* Fe7Al3 in C2/m: DFT-r2SCAN density 6.36 g/cm³, energy above competing phases 36 meV/atom, cohesive energy 4.52 eV/atom, states at Fermi level 0.41 per eV per atom
* scheelite-type WBaO4, element: O: r²SCAN, with a core hole mean O 1s binding energy with a core hole 527.93 eV, range of the O 1s binding energies over the sites 0.00 eV
* Cu3TaSe3S in R3m: DFT-r2SCAN formation energy -0.6 eV/atom
* Sc3Zr2N4 in P-3m1: r²SCAN, for the best-conducting or the mean polarisation (remark: above a zero of ε1 at 0.42 eV that is too damped to count) energy of the lowest plasmon for the best-conducting or the mean polarisation 14.23 eV
* ZnCu2GeTe2S2(1-11) slab in P1: r²SCAN+rVV10 (remark: may be polar) surface energy 0.6 J/m2
* Al4AuErGe2 in R-3m: DFT-r2SCAN formation energy -0.5 eV/atom
* Nb2CuSr3O9 in C2/m: DFT-r2SCAN volume 13 Å³/atom
* Ti2BiO2 in I4/mmm: DFT-r2SCAN formation energy -2.1 eV/atom